Computed values

[GeCl3(OH)2]- in aqueous media, TBPY-5 geometry, singlet spin state | B3LYP-D4/C-PCM with no outer waters | O-H bond length of the most positive H: 0.973 Å | zero-point energy: 81.4 kJ/mol | coordination number of Ge: 5